Computed values

[LAK on r2SCAN geometries] amorphous oxide with a metal composition of In:Ga:Zn = 3:1:2, Ga atom (bonded to 4 O; 2.92 Å from the defect) at interstitial H (charge -1; as a hydroxyl; nearest metals In at 2.7 Å, In at 2.8 Å, In at 2.8 Å, Ga at 2.9 Å and Zn at 3.3 Å) (remark: such values missed their lab check; a learned potential made the glass; it may ionize in a larger cell; metals trap two of the electrons, and in HSE06 such forms are almost never as stable as charge +1): ⁷¹Ga C_Q = 9.4 MHz
[hybrid DFT (HSE06)] cubic In2O3, Ag substitutional on In (Ag_In), In position of site symmetry C2, charge state 0: on-site force constant of Ag along the softest direction = 9.3 eV/Å², middle eigenvalue of the on-site force-constant matrix of Ag = 27.9 eV/Å², largest eigenvalue of the on-site force-constant matrix of Ag = 28.9 eV/Å²
[rev-vdW-DF2 with HSE06 band edges] tungstenite (WS2) in P6_3/mmc, Co substitutional on W (Co_W), using elemental reference phases for the atomic chemical potentials (remark: not checked against measurements): formation energy with the Fermi level at midgap = 3.67 eV, most stable charge state with the Fermi level at midgap = -1 e
[r2SCAN (VASP)] InP in F-43m, arsenic on an indium site at a coherent twin boundary (CTB) on (111), rotation-type twin, total supercell charge 0: relaxation volume Ω_rel in the bulk-like region distant from the fault = -0.4 Å³
[r2SCAN+rVV10] clean C54-TiSi2(001), inhibitor layer of butanethiol (bound by BuSH → C4H9S* + H*), A = 1.57 nm², θ = 0.6 molecules nm⁻² (remark: the slab has a lower form): projected vdW area of the molecules per unit surface area, overlaps counted once = 0.25, largest opening diameter = 8.8 Å, mean h_top of the molecules, measured from the surface = 4.9 Å
[transition-state theory with Eckart tunneling on r2SCAN-D4//ωB97X-D3(BJ)] bimolecular gas-phase exchange MoO2I2 + Si2H6 → MoH(O)2I + SiH3SiH2I (remark: not checked against measurements): log10 k at 100 °C (high-pressure limit, k in cm³ molecule⁻¹ s⁻¹) = -30.7, log10 k at 200 °C (high-pressure limit, k in cm³ molecule⁻¹ s⁻¹) = -27.3, log10 k at 300 °C (high-pressure limit, k in cm³ molecule⁻¹ s⁻¹) = -25.1, log10 k at 400 °C (high-pressure limit, k in cm³ molecule⁻¹ s⁻¹) = -23.5
[r2SCAN+rVV10] unsupported (111) nanosheet comprising 10 cationic layers of orthorhombic Pca21-ZrO2, polarization along c, 1 OH⁻ adsorbed on the positive surface and 1 H⁺ on the negative surface per 46 Å² cell (remark: not checked against measurements): cation interlayer relaxation Δd_1,2 vs. bulk (counted from the P+ surface) = 0.3 %, cation interlayer relaxation Δd_2,3 vs. bulk (counted from the P+ surface) = -0.3 %, cation interlayer relaxation Δd_3,4 vs. bulk (counted from the P+ surface) = -0.1 %, cation interlayer relaxation Δd_4,5 vs. bulk (counted from the P+ surface) = -0.1 %, cation interlayer relaxation Δd_5,6 vs. bulk (counted from the P+ surface) = -0.1 %, cation interlayer relaxation Δd_6,7 vs. bulk (counted from the P+ surface) = -0.1 %
[PBEsol ΔSCF on r2SCAN+rVV10 geometries] gaseous tris(acetylacetonato)indium (In(acac)3), In atom (bonded to 6 O), free molecule (remark: its lab check passed, but lacked some of these elements): BE(In 3d5/2) − BE(In 3d5/2, In bonded to 3 C in gaseous InMe3) = -0.79 eV